DFT results

Within rev-vdW-DF2//r2SCAN+rVV10, the etch step (*Si)(*SiH)2SiBr + HCl(g) → (*Si)(*SiH)SiBrCl + *SiH2 (HCl breaking the Si-Si chain bond) on Si(110) with a monolayer of H (one on each outermost Si atom) (1.25 nm² cell) (remark: not checked against measurements) is found to have an E_ads = E(surface + reactant) − E(surface) − E(reactant) of -0.22 eV and a ΔE (separated reactants → product) of 0.99 eV.
The etch step (*Ge)2(*SiH)Ge• + CF3I(g) → (*Ge)2(*SiH)GeI + CF3(g) (the dangling bond taking I from CF3I) on dimerized Si0.5Ge0.5(100)-(2×1) with all dimer atoms singly capped by hydrogen (1.22 nm² cell) was studied in HSE06-D3(BJ)//r2SCAN+rVV10 (remark: not checked against measurements; one random arrangement of the alloy), where its E_ads = E(surface + reactant) − E(surface) − E(reactant) equals -0.41 eV, its ΔE (separated reactants → separated products) equals -0.56 eV, its ΔE_rxn from isolated reactants to adsorbed products (before desorption) equals -0.68 eV and its desorption energy E_des of the volatile product equals 0.12 eV.
Within HSE06-D3(BJ)//r2SCAN+rVV10 with a ωB97M-V cluster correction, the etch step (*Ge)GeH2(OH) + HF(g) → *GeH + GeH2F(OH)(g) (HF breaking the last Ge-Ge back bond) on Ge(111) with a monolayer of H (one on each outermost Ge atom) (1.25 nm² cell) (remark: not checked against measurements) is found to have an E_ads = E(surface + reactant) − E(surface) − E(reactant) of -0.49 eV, a ΔE (separated reactants → separated products) of -0.05 eV, a ΔE_rxn from isolated reactants to adsorbed products (before desorption) of -0.30 eV and a desorption energy E_des of the volatile product of 0.26 eV.
The ligand transfer F* + B(CH3)3 → CH3* + BF(CH3)2, which hands CH3 to a top Si atom (originally bonded to 3 O and 1 F) on amorphous SiO2 with 4.1×10¹⁴ F atoms/cm² (1.45 nm² cell) was studied in r2SCAN+rVV10 (remark: not checked against measurements; one patch of a glass that a learned potential made; the surface is metastable, as it has a lower form), where its E_ads of the reactant prior to reaction (more negative = stronger binding) equals -0.47 eV, its ΔE_rxn (separated reactants → separated products) equals -0.17 eV, its energy of reaction from the isolated reactants to the adsorbed products, without desorption equals -0.65 eV and its desorption energy of the volatile product equals 0.48 eV.
The etch step (*O)2Si(OH)2 + H2O(g) → (*O)Si(OH)3 + *OH (H2O breaking the Si-O back bond, with a neighbouring group of the surface as the proton's relay; once the site has reacted with 1 H2O) on amorphous Si2N2O with NH2, OH and NH surface densities of 1.7, 3.4 and 3.4 nm⁻², respectively (at the Si that starts bonded to O at 1.60, O at 1.63, O at 1.63 and O at 1.63 Å, whose 1.63 Å bond breaks, 1.18 nm² cell) was studied in rev-vdW-DF2//r2SCAN+rVV10 (remark: not checked against measurements; one patch of a glass that a learned potential made; one site of one small amorphous model; the surface is metastable, as it has a lower form), where its E_ads = E(surface + reactant) − E(surface) − E(reactant) equals -0.77 eV and its E(product) − E(separated reactants) at the best site found equals -1.06 eV.
The etch step (*N)SiF3 + HF(g) → *NH + SiF4(g) (HF breaking the last Si-N back bond; once the site has reacted with 2 HF; the site also has a dative bond to *NH2) on amorphous Si3N4 with NH2 and NH surface densities of 4.3 and 4.3 nm⁻² (at the Si that starts bonded to F at 1.61, F at 1.61, F at 1.63, N at 1.73 and N at 2.15 Å, whose 1.73 Å bond breaks, 1.16 nm² cell) was studied in HSE06-D3(BJ)//r2SCAN+rVV10 with a ωB97M-V cluster correction (remark: not checked against measurements; one patch of a glass that a learned potential made; one site of one small amorphous model; the surface is metastable, as it has a lower form), where its E_ads = E(surface + reactant) − E(surface) − E(reactant) equals -0.85 eV.
The reaction OH* + MeOH → OMe* + H2O (surface group's replacement) on OH-terminated amorphous InGaZnO4 (6.9 OH nm⁻²) (1.16 nm² cell) was studied in HSE06-D3(BJ)//r2SCAN+rVV10 (remark: not checked against measurements; one patch of a glass that a learned potential made), where its E(pre-reaction complex) − E(surface) − E(gas-phase reactant) equals -0.90 eV, its ΔE_rxn (separated reactants → separated products) equals 0.02 eV, its final-state energy with the by-product desorbed, referenced to the isolated reactants (best site found) equals -0.05 eV, its E(adsorbed products before desorption) − E(separated reactants) equals -0.60 eV and its E_des of the gas-phase product equals 0.62 eV.
Within HSE06-D3(BJ)//r2SCAN+rVV10, the reaction SiH2Cl2(g) → SiH2Cl* + Cl* (dissociative adsorption; SiH2Cl goes to the Ge atom and Cl to the Sn atom) at neighbouring atoms of two dimers in one row (bare Ge and bare Sn) on otherwise H-covered Ge(001)-2×1 (2.56 nm² cell) (remark: not checked against measurements) is found to have an adsorption energy before reaction, E(adsorbed) − E(separated) of -0.67 eV and a reaction energy ΔE, separated reactants → product of -1.87 eV.
Within r2SCAN+rVV10, the etch step CHF3(g) → CF (on 3 Ta) + F (on 1 Ta) + F (on 3 Ta) + H (on 1 Ta), where that H hasn't left its own atom, but only leans on the surface (CHF3 breaking its C-F bond) on Ta-terminated θ-TaN(0001) surface, free of adsorbates (0.89 nm² cell) (remark: not checked against measurements; its electronic state is in doubt; the surface is metastable, as it has a lower form) is found to have an E_ads of the reactant prior to reaction (more negative = stronger binding) of -0.25 eV and a ΔE_rxn (separated reactants → product) of -5.43 eV.
The reaction N2H4 → NH2* + NH2* (dissociative adsorption) on Ti(0001) clean surface (1.19 nm² cell) was studied in RPBE//r2SCAN+rVV10 (remark: not checked against measurements; its electronic state is in doubt; r2SCAN+rVV10's magnetism here may be an artefact), where its adsorption energy before reaction, E(adsorbed) − E(separated) equals -0.79 eV and its reaction energy ΔE, separated reactants → product equals -4.27 eV.
Within RPBE//r2SCAN+rVV10, the ligand transfer F* + CH3COCl → Cl* + CH3COF, which hands Cl to a top Al atom (originally bonded to 3 O and 3 F) on fluorinated α-Al2O3(0001) with 15.3 F/nm² (1.37 nm² cell) (remark: not checked against measurements) is found to have an E_ads of the reactant prior to reaction (more negative = stronger binding) of 0.14 eV and an energy of the separated products relative to the separated reactants, in the most stable surface configuration found of 1.18 eV.
The reaction OH* + MeOH → OMe* + H2O (surface group's replacement) on bixbyite In2O3(111) ALD starting surface with 3.4 bridging hydroxyls (OH) per nm² (1.78 nm² cell) was studied in ωB97M-V//r2SCAN+rVV10 (remark: not checked against measurements), where its adsorption energy before reaction, E(adsorbed) − E(separated) equals -1.14 eV, its ΔE_rxn from the separated reactants to the separated products equals -0.06 eV, its energy of reaction from isolated reactants to adsorbed products, before any product desorbs equals -0.81 eV and its desorption energy of the gas-phase product equals 0.75 eV.